Compound; Symmetry; Method; Result
Li2Mg3Au2Cd; P-4m2; r²SCAN; "Bader volume averaged over Li sites 3.8 Å^3; Bader volume averaged over Mg sites 7.2 Å^3; Bader volume averaged over Au sites 43.0 Å^3; Bader volume averaged over Cd sites 24.7 Å^3"
MgHf5Co6; Immm; r²SCAN; "Bader volume averaged over Mg sites 5.5 Å^3; Bader volume averaged over Hf sites 14.0 Å^3; Bader volume averaged over Co sites 18.4 Å^3"
Y4Rh3Au; P4/mmm; r²SCAN; "Bader volume averaged over Y sites 14.8 Å^3; Bader volume averaged over Rh sites 26.3 Å^3; Bader volume averaged over Au sites 27.6 Å^3"
Ca8La; I4/mmm; r²SCAN; "Bader volume averaged over Ca sites 33.1 Å^3; Bader volume averaged over La sites 114.1 Å^3"
Zr2Ni2Cu2GaAl; P-4m2; r²SCAN; "Bader volume averaged over Zr sites 13.2 Å^3; Bader volume averaged over Ni sites 16.4 Å^3; Bader volume averaged over Cu sites 15.2 Å^3; Bader volume averaged over Ga sites 15.4 Å^3; Bader volume averaged over Al sites 10.1 Å^3"
Na5CoO2Se; P4/mmm; r²SCAN; "Bader volume averaged over Na sites 9.9 Å^3; Bader volume averaged over Co sites 35.6 Å^3; Bader volume averaged over O sites 18.3 Å^3; Bader volume averaged over Se sites 49.8 Å^3"
Ca2CuBe2P3; P6_3/mmc; r²SCAN; "Bader volume averaged over Ca sites 13.0 Å^3; Bader volume averaged over Cu sites 15.2 Å^3; Bader volume averaged over Be sites 2.7 Å^3; Bader volume averaged over P sites 30.0 Å^3"
Zr3Au2Al7; R-3m; r²SCAN; "Bader volume averaged over Zr sites 17.1 Å^3; Bader volume averaged over Au sites 27.2 Å^3; Bader volume averaged over Al sites 14.7 Å^3"
Eu2Co2O2SeS; P3m1; r²SCAN; "Bader volume averaged over Eu sites 18.0 Å^3; Bader volume averaged over Co sites 13.1 Å^3; Bader volume averaged over O sites 14.7 Å^3; Bader volume averaged over Se sites 27.5 Å^3; Bader volume averaged over S sites 24.5 Å^3"
MgZrPd6; P4/mmm; r²SCAN; "Bader volume averaged over Mg sites 5.5 Å^3; Bader volume averaged over Zr sites 12.3 Å^3; Bader volume averaged over Pd sites 17.9 Å^3"
Cr5Rh6Si; Immm; r²SCAN; "Bader volume averaged over Cr sites 10.3 Å^3; Bader volume averaged over Rh sites 16.6 Å^3; Bader volume averaged over Si sites 10.0 Å^3"
sodium tetracyanoborate; Fd-3m; r²SCAN; "Bader volume averaged over Na sites 9.7 Å^3; Bader volume averaged over B sites 2.0 Å^3; Bader volume averaged over C sites 12.6 Å^3; Bader volume averaged over N sites 25.2 Å^3"
ScIrPtSn; F-43m; r²SCAN; "Bader volume averaged over Sc sites 9.7 Å^3; Bader volume averaged over Ir sites 22.0 Å^3; Bader volume averaged over Pt sites 21.2 Å^3; Bader volume averaged over Sn sites 15.9 Å^3"
Na3Fe2PdO6; C2/m; r2SCAN+U; "Bader volume averaged over Na sites 7.6 Å^3; Bader volume averaged over Fe sites 7.8 Å^3; Bader volume averaged over Pd sites 12.9 Å^3; Bader volume averaged over O sites 13.2 Å^3"
Zr4C2AsS; P-6m2; r²SCAN; "Bader volume averaged over Zr sites 12.9 Å^3; Bader volume averaged over C sites 15.5 Å^3; Bader volume averaged over As sites 23.8 Å^3; Bader volume averaged over S sites 21.8 Å^3"
RbIn2AcI6; R3; r2SCAN+rVV10; "Bader volume averaged over Rb sites 29.8 Å^3; Bader volume averaged over In sites 33.2 Å^3; Bader volume averaged over Ac sites 27.6 Å^3; Bader volume averaged over I sites 56.1 Å^3"